TlGaSSe (P3m1) (+2.25% uniaxial strain along [1-100], other dimensions held) was studied in rev-vdW-DF2, where its strain energy equals 2.477 meV atom⁻¹ and its σ (uniaxial, tension positive) equals 1.445 GPa.

Within PET-MAD-S 1.6 (machine-learned potential), cubic Ag$_3$HSe (Pm-3m) is found to have a Voigt–Reuss–Hill shear modulus of 10.10 GPa, a Young's modulus E in the Hill approximation of 29.14 GPa, an elastic tensor component C$_{11}$ of 99.52 GPa, an elastic tensor component C$_{12}$ of 76.71 GPa, an elastic tensor component C$_{44}$ of 9.31 GPa and a ν (Hill average) of 0.442.